Formula	Space group	Functional	Lowest optical phonon frequency at Γ (imaginary shown as negative) [cm^-1]
Ag2InGaO4	P-3m1, #164	SevenNet-0 (machine-learned potential)	26.98
C12H16Cl2AuN4O8	P-1, #2	rVV10	37.64